Q: What does r2SCAN+rVV10 give for monoclinic (P21/c) Hf0.5Zr0.5O2 with Sr on 3.12% of the cation sites and compensating vacancies on 1.56% of the O sites (clamped to the polar phase's (001) plane at +1% biaxial strain, in its own lowest orientation, one quasi-random Zr16Hf15SrO63 cell)?
A: The ECN of Sr is 5.7, the mean bond length of strontium atoms is 2.405 Å, the ECN of Hf is 6.7, the mean bond length of hafnium atoms is 2.131 Å, the ECN of Zr is 6.6 and the mean bond length of zirconium atoms is 2.146 Å.

Q: What does transition-state theory with Eckart tunneling on PW6B95-D3(BJ)//ωB97X-D3(BJ) give for the homogeneous gas-phase protolytic reaction between Zn(CH3)2 and CH3OH producing Zn(CH3O)(CH3) and CH4 (remark: the same calculation in ωB97M-V missed its lab check on rates)?
A: The base-10 logarithm of the limiting high-pressure rate constant k_∞ in cm³ molecule⁻¹ s⁻¹ at 100 °C is -22.2, the base-10 logarithm of the limiting high-pressure rate constant k_∞ in cm³ molecule⁻¹ s⁻¹ at 200 °C is -20.4, the base-10 logarithm of the limiting high-pressure rate constant k_∞ in cm³ molecule⁻¹ s⁻¹ at 300 °C is -19.1 and the base-10 logarithm of the limiting high-pressure rate constant k_∞ in cm³ molecule⁻¹ s⁻¹ at 400 °C is -18.1.

Task: estimate the r2SCAN+rVV10 result for a 4-layer stack of GaSe in AbbA BccB AbbA BccB stacking (sites lettered from the bottom, anions in capitals) (remark: not checked against measurements).
Answer: valence band maximum with respect to the top-side vacuum level, at 0.07 of the Γ→K distance -5.501 eV, VBM weight on layer 1 from the bottom 14 %, VBM weight on layer 2 from the bottom 36 %, VBM weight on layer 3 from the bottom 36 %, VBM weight on layer 4 from the bottom 14 % and CBM energy at the Γ point referenced to the top-surface vacuum level -3.789 eV

Task: estimate the r2SCAN-D4//PBE0-D3(BJ) result for the gas-phase reaction [BH2(OH)]2 → 2 BH2(OH) (remark: not checked against measurements).
Answer: 298 K dissociation enthalpy 33.8 kJ/mol

Task: estimate the DFT (r2SCAN) result for ZrO2 in the tetragonal P42/nmc phase with 6.25% cerium substitution on the cation sublattice (in-plane lattice fixed to the polar phase's (111) plane at +2% biaxial strain, most stable orientation of this phase, one Zr30Ce2O64 special quasirandom structure) (remark: not checked against measurements; the tetragonal cell is distorted, and is tetragonal only on average).
Answer: mean electronic dielectric constant 5.14

Task: estimate the rev-vdW-DF2 result for Al in place of one W atom in the top plane of the W(110) surface.
Answer: height of Al relative to the top atomic plane of the clean surface 0.22 Å, off-center displacement of Al 0.22 Å, d_min(Al–W) 2.80 Å, Bader effective charge of Al 0.77 e and maximum atomic displacement d_max in the host 0.05 Å

Q: What does r2SCAN + T-matrix and Boltzmann transport give for the Sr_{Al} defect in α-Al2O3 (q = -1, Sr relaxed off-site, no electron–phonon scattering, defect density 1e20 cm⁻³, isotropic average) (remark: this method missed its lab check on dopants that give free carriers; the defect's scattering is probably a little low)?
A: The lattice thermal conductivity (LTC) at T = 200 K is 44.8 W/mK, the lattice thermal conductivity (LTC) at T = 400 K is 20.9 W/mK and the lattice thermal conductivity (LTC) at T = 600 K is 14.4 W/mK.

Task: estimate the PBEsol ΔSCF on r2SCAN+rVV10 geometries result for a surface Hf atom (bonded to 7 O; 2.2 Å below the surface's top heavy atom; one of 3 alike) of hydroxylated monoclinic HfO2(-111), with 2.3 terminal OH and 2.3 bridging OH per nm² (remark: its lab check passed, but had no case like this; its calibration, in a metal, may not carry over; less sure for a transition metal in a compound).
Answer: Hf 4f7/2 ionization potential (IP, relative to vacuum, aligned to one experimental line) 21.22 eV

Q: What does rev-vdW-DF2//r2SCAN+rVV10 give for the reaction Cl(g) → Cl(surface) on clean InP(110) surface after uptake of 12.2 Cl atoms/nm² (1.47 nm² supercell) (remark: r2SCAN+rVV10 missed its lab check on metals; a rebuilt layer, which a real surface needn't reach)?
A: The mean energy of reaction for building up this coverage from zero is -3.00 eV.

Q: What does HSE06+rVV10 on r2SCAN+rVV10 geometries give for single Bi atom on free-standing monolayer 1H-WSe2 with a single W vacancy (remark: the same calculation in r2SCAN+rVV10 missed its lab check)?
A: The E_ads at the most favorable site, referenced to the isolated atom, positive for binding is 3.99 eV, the penetration transition-state energy vs. free atom is -1.30 eV, the energy at the most stable site relative to an adatom on the pristine sheet is -3.65 eV and the transition-state energy for passing through the sheet, relative to an adatom on the pristine sheet is -0.95 eV.

Task: estimate the HSE06-D3(BJ)//r2SCAN+rVV10 result for the reaction Ge-O-H* + Hf(NMe2)4 → Ge-O-Hf(NMe2)3* + HNMe2 (next cycle's ligand exchange; following O-H* + GeCl4 → O-GeCl3* + HCl and then O-GeCl3* + H2O → O-GeCl2(OH)* + HCl and then O-GeCl2(OH)* + H2O → O-GeCl(OH)2* + HCl and then O-GeCl(OH)2* + H2O → O-Ge(OH)3* + HCl; the grafted Ge is bonded to one O of the surface) on α-cristobalite SiO2(101) with single silanols (one OH per surface Si) at 4.9 per nm² (1.63 nm² supercell) (remark: not checked against measurements; includes a rearrangement after desorption; other bonds change too).
Answer: E_des (product) -0.08 eV

Task: estimate the transition-state theory on PBE0-D3(BJ)//ωB97M-V with Lindemann falloff result for the gas-phase reaction AlH2(hfac) → Al(hfac) + H2 (hfac: hexafluoroacetylacetonate) (remark: the same calculation in ωB97M-V missed its lab check on main-group rates).
Answer: log₁₀ of the unimolecular rate constant k_uni (s⁻¹) at 300 °C in 100 Pa of N2 -14.4

Task: estimate the transition-state theory on rev-vdW-DF2//r2SCAN+rVV10 result for tetrakis(tert-butoxo)hafnium adsorbed on a full inhibitor layer of butanal (bound by butanal → C4H7O* + ½ H2; 3.8 per nm²) on bare Ru(0001) (1.57 nm² cell) (remark: not checked against measurements; with estimated vibrations).
Answer: log10(k_des/s⁻¹) for molecular desorption at 150 °C 11.3

Q: What does DFT (r2SCAN) give for an In atom (bonded to 4 O; to 5 O without the defect; 2.65 Å from the defect) at an O vacancy holding one H (charge +1; as H on metal; the missing O was bonded to 1 In and 3 Zn; nearest metals Zn at 1.9 Å, Zn at 1.9 Å, Zn at 2.5 Å, In at 2.7 Å and In at 3.3 Å) in amorphous indium zinc oxide with an atomic In:Zn ratio of 1:3 (remark: such values missed their lab check, which had only other elements; a learned potential made the glass; the structure isn't a minimum in HSE06)?
A: The ¹¹⁵In nuclear quadrupole coupling constant (C_Q) is -241 MHz and the asymmetry parameter η of the electric field gradient tensor is 0.78.

Q: What does LAK on r2SCAN geometries give for a Zn atom (neighbours O at 1.92, 1.92, 2.01 and 2.14 Å; H at 1.86 Å; nearest metal Ga at 2.88 Å; 1.86 Å from the defect) at interstitial H (charge 0; as H on metal; nearest metals Zn at 1.9 Å, Ga at 1.9 Å, Ga at 2.2 Å, Ga at 2.9 Å and Zn at 2.9 Å) in amorphous gallium zinc oxide with an atomic Ga:Zn ratio of 5:1 (remark: a learned potential made the glass; the isotropic part lacks core polarization; this form is never the stable one in HSE06)?
A: The ⁶⁷Zn Fermi contact coupling constant is -22.5 MHz, the principal ⁶⁷Zn hyperfine coupling constant of smallest magnitude is -11.5 MHz, the intermediate-magnitude principal value of the ⁶⁷Zn hyperfine tensor is -25.9 MHz and the ⁶⁷Zn hyperfine tensor eigenvalue of greatest magnitude is -30.2 MHz.

Task: estimate the TASK on r2SCAN+rVV10 geometries result for a short-circuited W(110)/Hf0.5Zr0.5O2(001)/W(110) capacitor with a polar Pca2_1 film (single-domain ordered alloy film of 8 cation planes, atomically sharp contacts to bcc tungsten strained to match it, P with respect to cubic fluorite, 1/2 additional oxygen per outermost cation at the upper contact, polarized toward that contact) (remark: not checked against measurements).
Answer: through-thickness electric field in the film (positive along P, negative against it) -0.6 MV/cm

Q: What does ωB97M(2) with measured sublimation enthalpies and rev-vdW-DF2's formation energy of the solid give for the reaction 3 RhF6(g) + 17 SiH3Cl(g) → Rh3Si4(s) + 9/2 SiF4(g) + 17/2 SiCl2(g) + 51/2 H2(g) (remark: the same calculation in ωB97M-V missed its lab check)?
A: The ΔH_r at 298 K is -46.47 eV.

Q: What does r2SCAN+rVV10//rev-vdW-DF2 give for SiF3I(ads) → SiF3(ads) + I(ads) on Si-terminated TaSi2(10-12) (remark: not checked against measurements; the surface itself rearranges)?
A: The reaction energy at infinite separation of the adsorbed species is -1.34 eV.

Task: estimate the r2SCAN-D4//ωB97X-D3(BJ) result for gaseous c-C4H3F5 (name: 1,1,2,2,3-pentafluorocyclobutane) (remark: not checked against measurements; the ion is at best metastable).
Answer: AEA to a markedly elongated anion structure -0.12 eV and vertical detachment energy of the anion (strongly elongated geometry) 2.74 eV

Task: estimate the r2SCAN + Kubo-Greenwood on PBEsol geometries result for a random distribution of interstitial carbon in orthorhombic NiSi (Pnma, no. 62) (6.2 defects per 100 lattice sites, starting position selected by DFT screening, no phonons, orientationally averaged) (remark: not checked against measurements; the interstitials may not be on their most stable site; another site could change it twofold or more; a cell changed shape, which a film might not allow; not fully relaxed).
Answer: residual (zero-temperature) resistivity 148 uOhm cm and ratio of residual resistivity ρ_0 to defect content 24 μΩ cm per % of sites

Task: estimate the PBE0-D3(BJ)//ωB97X-D3(BJ) result for gaseous SnH3(OH) (name: trihydrido(hydroxo)tin) (remark: not checked against measurements).
Answer: vertical IE 10.51 eV and AIE 10.14 eV

Task: estimate the optB88-vdW//rev-vdW-DF2 result for an adlayer of IrCp on Al/Ir-terminated IrAl(110) (supercell area of 1.79 nm²) (remark: not checked against measurements).
Answer: average formation energy per adsorbate with respect to solid Ir, CH4 gas and H2 gas, 0.6 adsorbates/nm² 5.29 eV, average formation energy per adsorbate with respect to solid Ir, CH4 gas and H2 gas, 1.1 adsorbates/nm² 5.43 eV, average formation energy per adsorbate with respect to solid Ir, CH4 gas and H2 gas, 1.7 adsorbates/nm² 5.46 eV, average formation energy per adsorbate with respect to solid Ir, CH4 gas and H2 gas, 2.2 adsorbates/nm² 5.48 eV, average formation energy per adsorbate with respect to solid Ir, CH4 gas and H2 gas, 2.8 adsorbates/nm² 5.47 eV and average formation energy per adsorbate with respect to solid Ir, CH4 gas and H2 gas, 3.4 adsorbates/nm² 5.52 eV

Task: estimate the DFT (LDA) result for SrTiO3 crystallized in a perovskite lattice ((110) film at +2% biaxial strain, space group Cc, pseudocubic axes a ≤ b) (remark: not checked against measurements; its symmetry isn't settled; omits the quantum motion that keeps real SrTiO3 non-polar).
Answer: average polar displacement of Ti along a 0.047 Å, site-averaged Ti polar displacement δ_b 0.047 Å and mean Ti polar displacement along the c axis 0.082 Å

Q: What does hybrid DFT (HSE06) give for interstitial F in bixbyite In2O3 (Ia-3) (remark: a lower state may be missing; the carriers may be the host's own; a charge may not be stable; the host's gap may be too narrow; this method missed its lab check)?
A: The (+/0) charge transition level above the VBM is 0.31 eV and the (+/0) charge transition level below the CBM is 2.29 eV.

Task: estimate the DFT (r2SCAN) result for Al interstitial in a-Sc2O3 (charge: +3, configurational average over supercells) (remark: a learned potential made the glass).
Answer: Bader charge of aluminum (Al) at the saddle point of the diffusion hop 2.54 e, total magnetic moment at the transition state of migration 0 Bohr magnetons, first-neighbor distance of Al at the saddle point for migration 1.71 Å and saddle-point strain energy of the amorphous network during migration 6.52 eV

Task: estimate the HSE06 on r2SCAN geometries result for a Zn atom (bonded to 3 O and 1 H; to 4 O without the defect; 1.72 Å from the defect) at interstitial H (charge -1; as H on metal; nearest metals Zn at 1.7 Å, Zn at 1.7 Å, Ga at 2.8 Å, Zn at 3.0 Å and In at 3.1 Å) in amorphous InGaZnO_x (In/Ga/Zn molar ratio 5/1/6) (remark: such values missed their lab check; a learned potential made the glass; usually not the lowest form at this charge).
Answer: C_Q (e²qQ/h) of ⁶⁷Zn 18.6 MHz

Q: What does r2SCAN on HSE06 geometries give for Al on Si's site next to interstitial Cr in diamond cubic Si (Fd-3m) (charge 0, spin 5/2, about C3v symmetry, nucleus: Si with 3 Si at 2.34 to 2.39 Å, 1 Al at 2.48 Å and 1 Cr at 2.73 Å, 2.73 Å from the atom with the most spin, mean of 3 alike) (remark: the isotropic part lacks core polarization)?
A: The A_iso(²⁹Si) is 1.68 MHz and the axial spin-dipolar term b of the ²⁹Si A-tensor (A∥ = a_iso + 2b) is -1.84 MHz.

Q: What does HSE06 on r2SCAN geometries give for an O atom (neighbours Ga at 1.84 Å (which has 3 O), Zn at 1.93 Å (4 O), In at 2.15 Å (5 O); 3.18 Å from the defect) at an O vacancy (charge +1; the missing O was bonded to 2 In, 1 Ga and 1 Zn; nearest metals Ga at 2.0 Å, Zn at 2.5 Å, In at 2.7 Å, In at 3.1 Å and In at 3.6 Å) in amorphous InGaZnO_x (In/Ga/Zn molar ratio 3/2/1) (remark: a learned potential made the glass; it may ionize in a larger cell; this form is never the stable one in HSE06)?
A: The local s spin magnetization inside the PAW sphere is 0.008 electrons and the p-orbital spin population in the atom's PAW sphere is 0.040 electrons.

Task: estimate the HSE06 on r2SCAN geometries result for an O atom (bonded to 3 In and 1 Ga; 2.67 Å from the defect) at interstitial H (charge +1; as a hydroxyl; nearest metals In at 2.5 Å, In at 2.7 Å, Ga at 2.7 Å, In at 2.8 Å and In at 2.9 Å) in amorphous InGaZnO_x (In/Ga/Zn molar ratio 10/1/1) (remark: such values missed their lab check; a learned potential made the glass; includes a lasting rearrangement of the glass).
Answer: ¹⁷O quadrupole coupling constant (C_Q) -2.09 MHz

Q: What does LAK on r2SCAN geometries give for an O atom (bonded to 1 In, 1 Ga and 1 Zn; to 1 In, 1 Ga and 2 Zn without the defect; 2.49 Å from the defect) at an O vacancy (charge +2; the missing O was bonded to 2 In and 1 Ga; nearest metals In at 2.4 Å, In at 2.5 Å, Ga at 2.9 Å, Ga at 3.0 Å and Zn at 3.1 Å) in a-InGaZnO4 at a low density of 5.53 g/cm³ (remark: such values missed their lab check; a learned potential made the glass)?
A: The ¹⁷O quadrupole coupling constant (C_Q) is 4.11 MHz.

Task: estimate the ωB97X-D3(BJ) result for the abstraction reaction TaI5 + CH3 → TaI4 + CH3I in the gas phase.
Answer: entropy change of the reaction at 298 K and 1 bar 25.6 J/(mol K) and ΔZPE of reaction 16.9 kJ/mol

Task: estimate the rev-vdW-DF2 result for Rh(acac)(cod) adsorbed on Rh(211) precovered with 11.2 H per nm² (1.78 nm² cell, acac: acetylacetonate, cod: 1,5-cyclooctadiene) (remark: this method missed its lab check on clean surfaces).
Answer: E_ad (negative = bound) -2.04 eV and adsorption energy difference from the bare surface (positive if weaker) 0.90 eV